| Formula | Space group | Functional | Result |
|---|---|---|---|
| Zr3Mn2Ga6 | Pmmn | DFT-r2SCAN | field gradient Vzz (Mn) 3.89 ×10²¹ V/m²; field gradient's asymmetry (Mn) 0.18; quadrupole coupling size (Mn) 31.0 MHz; highest NQR line (Mn) 9.25 MHz |
| Y4Mo2Si3C3 | C2/c | DFT-r2SCAN | field gradient Vzz (Mo) 3.65 ×10²¹ V/m²; field gradient's asymmetry (Mo) 0.88; quadrupole coupling size (Mo) 1.94 MHz; highest NQR line (Mo) 0.523 MHz |